RPBE//rev-vdW-DF2 gives the elementary step N$_{2}$H$_{4}$* → NH$_{2}$NH* + H* over Mo(110) in the presence of 1.7 adsorbed PhEt molecules per nm² (1.75 nm² cell, PhEt: ethylbenzene) (remark: the search may have missed a lower arrangement of the layer; any barrier to entering the layer is left out) an E$_{TS}$ − E(gas-phase reactant) of 0.15 eV.
PBEsol on HSE06 geometries predicts that the $\mathrm{F_{C}}$ defect in diamond (C) (charge 0, spin 3/2, about C3v symmetry, nucleus: C with 3 C at 1.47 to 1.48 Å, with the most spin, mean of 3 alike) (remark: a state with opposed spins is lower; not HSE06's ground state) has a ¹³C isotropic hyperfine parameter a$_{iso}$ of 40.1 MHz, a b(¹³C) (where A∥ = a + 2b) of 25.6 MHz and a site spin magnetisation (Voronoi-cell integration) of 0.644 electrons.
r2SCAN+rVV10 gives 4-atom Ti cluster supported on α-cristobalite SiO$_{2}$(101) with a single-silanol density of 4.9 nm⁻² (remark: this method missed its lab check; reactions weren't searched for, so a lower one may exist) an energy of the surface-bond-breaking configuration relative to the lowest-energy intact configuration of -5.12 eV.
LAK on r2SCAN geometries gives an O atom (bonded to 3 In at 2.05 to 2.18 Å) in a-InGaZnO$_{4}$ (low density, 5.24 g/cc) (pristine structure from quench run 3) (remark: such values missed their lab check; a learned potential made the glass) a NQCC C_Q for ¹⁷O of 2.85 MHz.
HSE06 on r2SCAN geometries predicts that a Ga atom (neighbours O at 1.83, 1.84, 1.85 and 1.91 Å; H at 1.94 Å; nearest metal Zn at 2.90 Å; 1.94 Å from the defect) at interstitial H (charge 0; as H on metal; nearest metals Zn at 1.9 Å, Ga at 1.9 Å, Ga at 2.2 Å, Ga at 2.9 Å and Zn at 2.9 Å) in amorphous ternary oxide containing gallium and zinc in a mole ratio of 5 to 1 (remark: a learned potential made the glass; this method's Ga and In couplings were 30 to 70% too small in two measured radicals; the isotropic part lacks core polarization; this form is never the stable one in HSE06) has an isotropic hyperfine coupling a$_{iso}$ of gallium-69 of -85.2 MHz, a principal ⁶⁹Ga hyperfine coupling constant of smallest magnitude of -67.0 MHz, an intermediate-magnitude principal value of the ⁶⁹Ga hyperfine tensor of -92.3 MHz and a largest-magnitude principal value of the ⁶⁹Ga hyperfine tensor of -96.1 MHz.
optB88-vdW//r2SCAN+rVV10 gives the reaction SiMe3(NMe2) → SiMe3* + NMe2* (SiMe3(NMe2) = (dimethylamino)trimethylsilane) on OH-terminated amorphous Ta$_{2}$O$_{5}$ (4.7 OH nm⁻²) (1.27 nm² of surface per supercell) (remark: not checked against measurements; one patch of a glass that a learned potential made; the slab has a lower form) a ΔE$_{rxn}$ (separated reactants → adsorbed products) of -1.48 eV.
r2SCAN+rVV10 gives the reaction [C2H5S]* + HfCl4 → Cl* + [C2H5S]HfCl3 at a full inhibitor layer of ethanethiol (bound by EtSH + OH* → C2H5S* + H2O; 3.3 per nm²) on OH-terminated amorphous HfO$_{2}$ (6.7 OH nm⁻²) (1.19 nm² of surface per supercell) (remark: not checked against measurements; one patch of a glass that a learned potential made) a ΔE$_{rxn}$ (separated reactants → separated products) of 0.10 eV.
transition-state theory on HSE06-D3(BJ)//r2SCAN+rVV10 gives the reaction SnCl2(g) + H* → SnHCl2* (insertion in a surface bond) at a surface Si atom on H-covered Si(110) (1.25 nm² cell) (remark: not checked against measurements) a log10 of the number of barrier crossings per second per free site from the gas at 1 Torr and 400 °C of -6.0, a log10 of the number of barrier crossings per second per free site from the gas at 1 Torr and 600 °C of -4.3, a log10 of the number of barrier crossings per second per free site from the gas at 1 Torr and 800 °C of -3.1, a log10 of the number of barrier crossings per second per free site from the gas at 1 Torr and 1000 °C of -2.3, a log10(k$_{f}$/s⁻¹) at 400 °C starting from the adsorbed pre-reaction complex of 0.2 and a log10(k$_{f}$/s⁻¹) at 600 °C starting from the adsorbed pre-reaction complex of 3.0.
RPBE ΔSCF on r2SCAN+rVV10 geometries predicts that a surface Ir atom (bonded to 9 Ir, and to N and Hf of the adsorbate; 0.2 Å above the adsorbate-free surface's top heavy atom; one of 2 alike) beside the adsorbed product of the step Hf(NMe2)4 → Hf(NMe2)3* + NMe2* on bare Ir(111) (coverage 0.98 per nm²) (remark: its lab check passed, but had no case like this; the product may have lower forms) has an Ir 4f7/2 core-level binding energy relative to E$_{F}$ (calibrated against one experimental peak) of 60.62 eV and an Ir 4f7/2 binding energy shift relative to the substrate peak of -0.19 eV.
r2SCAN + Boltzmann transport with a constant mean free path gives KNb$_{4}$O$_{6}$ in P4/mmm (r2SCAN-optimized geometry) (remark: this method missed its lab check) an ordinary Hall coefficient R$_{0}$ at 295 K in a weak field parallel to a (negative for electron-like carriers) of 1.49 ×10⁻¹⁰ m³/C, a low-field ordinary R$_{H}$ (295 K, H ∥ c) of 2.34 ×10⁻¹⁰ m³/C and a directional mean of the ordinary Hall coefficient for ω$_{cτ}$ ≪ 1 at 295 K (R$_{H}$ < 0 for electrons) of 1.77 ×10⁻¹⁰ m³/C.
r2SCAN+rVV10 predicts that a P4mm PbZr$_{0.5}$Ti$_{0.5}$O$_{3}$(001) ferroelectric capacitor with SrO-terminated SrIrO$_{3}$(001) top and bottom electrodes in short circuit (17 cation planes thick, ending in (Zr,Ti)O2, ordered alloy, cubic perovskite SrIrO3 strained to fit the film, abrupt single-domain model, planes counted from the interface that the polarization points away from) (remark: not checked against measurements) has an average atoms-in-molecules (AIM) charge per cation in cation layer 13 of 2.47 e, an average atoms-in-molecules (AIM) charge per cation in cation layer 14 of 1.41 e, an average atoms-in-molecules (AIM) charge per cation in cation layer 15 of 2.47 e, an average atoms-in-molecules (AIM) charge per cation in cation layer 16 of 1.40 e and an average atoms-in-molecules (AIM) charge per cation in cation layer 17 of 2.44 e.
scalar-relativistic r2SCAN predicts that a free pair of neutral zinc and ruthenium atoms (lowest electronic state found, unrestricted calculation) has a ⟨S²⟩ at 1.3 Å of 0.00, a ⟨S²⟩ at 1.4 Å of 0.00, a ⟨S²⟩ at 1.5 Å of 2.03, a ⟨S²⟩ at 1.6 Å of 2.02, a ⟨S²⟩ at 1.8 Å of 2.02 and a ⟨S²⟩ at 2 Å of 2.02.
RPBE//r2SCAN+rVV10 predicts that the reaction Zn* + 2 Cl* + CO(g) → Zn vacancy + ZnCl2(CO)(g) at a top Zn atom (originally bonded to 4 Cl) on δ-ZnCl2(100) (1.82 nm² cell) (remark: not checked against measurements) has an overall ΔE per removed atom of 1.16 eV.
r2SCAN-D4//ωB97X-D3(BJ) predicts that the gas-phase dissociative ionization e⁻ + BMe2(CH2tBu) → BMe2 + CH2tBu⁺ (rearranged) + 2 e⁻ (remark: not checked against measurements) has a thermochemical threshold E$_{th}$(0 K) of 10.34 eV.
HSE06-D3//r2SCAN+rVV10 gives MeSH adsorbed on bare Ge(100), with buckled dimers (p(2×2)) (coverage 0.78 per nm², intact) (remark: the same calculation in r2SCAN+rVV10 missed its lab check) an adsorption energy E$_{ads}$ (negative = exothermic) of -1.15 eV.
B3LYP-D4/C-PCM with 12 explicit outer waters gives [RhCl(H2O)5]²⁺ in aqueous solution (geometry: octahedral, multiplicity: 1) an average rhodium–chlorine bond length of 2.340 Å, an average rhodium–water bond length of 2.060 Å, a no. of H-bonds donated to outer H₂O of 9 and a number of hydrogen bonds donated to the solute by outer-shell water molecules of 3.
HSE06 on r2SCAN+rVV10 geometries gives NaCl-type Al$_{0.75}$Sc$_{0.25}$N with Lu substituting 12.5% of the cations (cell and ions relaxed to zero stress, single Al$_{30}$Sc$_{12}$Lu$_{6}$N$_{48}$ SQS cell) (remark: this method missed its lab check) a calculated energy gap (counting any defect levels) of 2.1 eV.
r2SCAN with HSE06 band edges predicts that the $\mathrm{Cr_{Ti}}$ defect in tetragonal BaO$_{3}$Ti in P4mm (remark: the perfect host is probably unstable at 0 K; less sure for a partly filled d or f shell; the host's gap is unsure; this method missed its lab check) has an ε(2+/+) − E$_{v}$ of 1.20 eV and an E$_{c}$ − ε(2+/+) of 2.10 eV.
r2SCAN on r2SCAN+rVV10 geometries predicts that Sr on the Hf sublattice paired with a missing O atom at the 180° ferroelectric domain wall on (010) in polar orthorhombic (Pca2₁) HfO$_{2}$ (no sign change of the tetragonal X$_{2}$⁻ mode, polar layers in register, net charge 0, defect at fractional positions (0, 0, 0) and (0.25, -0.25, 0.25) of the nonpolar parent, O site with CN = 3, wall area 53 Å² per defect, wall migration by the shift-inside path (O stays in its cation tetrahedron)) (remark: not checked against measurements; the defect partly reverses its neighbours; the defect changes its form as the wall passes; a layer can be half reversed, so the wall's places are only nominal; an upper bound) has an energy barrier for the domain wall to step through the defect in the easier direction of 0.053 eV, a barrier to the wall stepping through the defect in the less favourable direction of 1.768 eV, an overall energy barrier for the domain wall to pass the defect, easier direction of 0.935 eV and an overall migration barrier of the domain wall past the defect in the harder direction of 1.915 eV.
hybrid DFT (HSE06) predicts that V_Si near the interface of 4H-SiC with SiO$_{2}$ on both polar c-plane faces (4H-SiC(000$\bar{1}$)/SiO$_{2}$, C face, interface 2, 6.4 Å inside the SiC, site coordination 4 C) (remark: one site in one model; one charge is only metastable; this method missed its lab check) has a vertical -3-to--4 level measured from the valence band maximum of 4H-SiC of 3.59 eV, a lattice relaxation energy following the vertical -3 → -4 transition of 0.42 eV, a vertical -4-to--3 level measured from the valence band maximum of 4H-SiC of 2.81 eV, a lattice relaxation energy following the vertical -4 → -3 transition of 0.37 eV and a configuration coordinate displacement ΔQ for the -3/-4 transition of 0.9 amu^½ Å.
ωB97M-V//ωB97X-D3(BJ) predicts that the polar dissociation of an isolated CFClBr molecule to CClBr⁺ and F⁻ by electron impact (remark: not checked against measurements) has a thermochemical threshold E$_{th}$(0 K) of 9.83 eV.
HISS gives Ga_Hf near the a-HfO$_{2}$/a-InGaZn$_{4}$O$_{7}$ interface (7-coordinated site (all O) in amorphous HfO$_{2}$, 3.8 Å away from interface 1) (remark: one site in one model; shallow levels aren't counted; includes a wider rearrangement of the stack; its depth differs with its charge) a stable defect charge at E$_{F}$ − E$_{V}$ = 0, with E$_{V}$ that of a-InGaZn$_{4}$O$_{7}$ of 1 e and a q(E$_{F}$ = E$_{CBM}$), a-InGaZn$_{4}$O$_{7}$ of -1 e.
HSE06//r2SCAN+rVV10 gives the reaction N(surface) + 3 HF(g) → 3 F(surface) + NH3(g) on (0001) face of β-Si$_{3}$N$_{4}$, starting from 6.0 F nm⁻² and 6.0 NH nm⁻², following replacement of 4.0 N nm⁻² at a ratio of 3 F per N (periodic surface cell, 1.50 nm² in area) (remark: not checked against measurements; a rebuilt layer, which a real surface needn't reach) an avg. reaction energy, zero to current coverage of -2.70 eV and a mean differential reaction energy over the coverage step from 2.7 per nm² to this coverage of -4.22 eV.
DFT (PBEsol) predicts that the step along [010] on the Al-ended (100) surface of AlNi in Pm$\bar{3}$m (unreconstructed monolayer-high step on vicinal (301) with 8.6 Å wide terraces, second most favorable edge termination in PBEsol at the midpoint of the chemical potential range, 6-fold Al as its least coordinated atom, 0.5 extra Al atoms per step repeat over bulk plus terraces) (remark: the same calculation in r2SCAN+rVV10 missed its lab check; may include a rearrangement that the flat terrace's cell can't make) has a step-edge formation energy per repeat (Δμ at the centre of the window between the elemental limits) of 603 meV, a step line energy at the midpoint of the chemical potential range bounded by the pure elements of 210.5 meV/Å, a step formation energy per period in the Ni-rich limit (μ_Ni of pure Ni) of 942 meV and a step formation energy per period in the Al-rich limit (μ_Al of pure Al) of 263 meV.
transition-state theory on HSE06-D3(BJ)//r2SCAN+rVV10 predicts that the reaction AsH3(g) → AsH2* + H* (dissociative adsorption) at the two atoms of one dimer (bare Si and bare Si) on clean Si(001)-2×1, with one Sb atom in the nearest like top site that isn't bonded to the site (2.36 nm² cell) (remark: r2SCAN+rVV10 missed its lab check on barriers) has a log10 of the number of barrier crossings per second per free site from the gas at 1 Torr, 1000 °C of 4.5, a lg(k/s⁻¹), adsorbed state → TS, at 400 °C of 8.5, a lg(k/s⁻¹), adsorbed state → TS, at 600 °C of 9.5, a lg(k/s⁻¹), adsorbed state → TS, at 800 °C of 10.1 and a lg(k/s⁻¹), adsorbed state → TS, at 1000 °C of 10.5.
HSE06 on r2SCAN+rVV10 geometries gives polar orthorhombic (Pca21) Hf$_{0.5}$Zr$_{0.5}$O$_{2}$ with La on 6.25% of the cation sites and compensating vacancies on 1.56% of the O sites (film orientation (111), biaxial strain -2%, one Hf$_{15}$Zr$_{15}$La$_{2}$O$_{63}$ SQS, switching path: uniform, via tetragonal) (remark: not checked against measurements) an energy barrier for polarization reversal of 55.0 meV per formula unit.
unimolecular rate theory on r2SCAN-D4//PBE0-D3(BJ) gives gaseous Sc(MeCp)3 (10 Pa partial pressure, N$_{2}$ buffer gas at 100 Pa) (remark: the same calculation in ωB97M-V missed its lab check on main-group rates; faster routes may be missing) a log10 of an upper bound on the total one-step unimolecular decomposition rate in s⁻¹ at 100 °C of -8.9, a log10 of an upper bound on the total one-step unimolecular decomposition rate in s⁻¹ at 200 °C of -4.4, a log10 of an upper bound on the total one-step unimolecular decomposition rate in s⁻¹ at 300 °C of -1.4, a log10 of an upper bound on the total one-step unimolecular decomposition rate in s⁻¹ at 400 °C of 0.8 and a temperature at which the maximum estimate of the total one-step unimolecular dissociation rate reaches 0.01 s⁻¹ of 275 °C.
DFT (r2SCAN) gives Al on the Ti sublattice at the (011) twin in C54 TiSi$_{2}$ (solute density 3.53 per nm², axis labels chosen so that a < b < c) a minimum Al-Si distance of 2.68 Å, a minimum Al-Ti distance of 3.08 Å, an aluminum solute charge by Bader partitioning of 1.74 e and a normal expansion relative to the clean grain boundary of 0.01 Å.
DFT (PBEsol) gives the $\mathrm{Al_{i}}$ defect in Al$_{3}$Sc in Pm$\bar{3}$m (remark: not checked against measurements) an effective defect formation energy in the stoichiometric compound at 300 °C of 3.21 eV.
DFT (r2SCAN) gives w-AlN:La with La at 33.3% of cation sites ((0001) monodomain film, in-plane biaxial strain 0%, a single quasi-random Al$_{32}$La$_{16}$N$_{48}$ configuration) (remark: the same calculation in r2SCAN+rVV10 missed its lab check) an effective thin-film piezoelectric coefficient d$_{33}$,f (substrate-clamped, along the surface normal) of 4.61 pm/V.
DFT (PBEsol) gives a 1T-PtSe$_{2}$-monolayer-supported Ir5 cluster (adsorbed without reacting with the surface) (remark: the same calculation in r2SCAN+rVV10 missed its lab check; rests on an intact structure that is metastable against reacting with the surface) an energy of the heaped or upright form less the flat-lying form of -1.50 eV.
LAK on r2SCAN geometries gives an H atom (neighbours Zn at 1.66 Å (which has 4 O), Ga at 1.92 Å (4 O); nearest O at 2.10 and 2.51 Å) with the most spin in its sphere at interstitial H (charge 0; as H on metal; nearest metals Zn at 1.7 Å, Ga at 1.9 Å, In at 2.9 Å, Ga at 3.1 Å and In at 3.1 Å) in amorphous multicomponent oxide with In, Ga and Zn cations in a mole ratio of 2:2:1 (remark: a learned potential made the glass; the structure isn't a minimum in HSE06; this form is never the stable one in HSE06) a s-orbital spin population in the atom's PAW sphere of 0.163 electrons.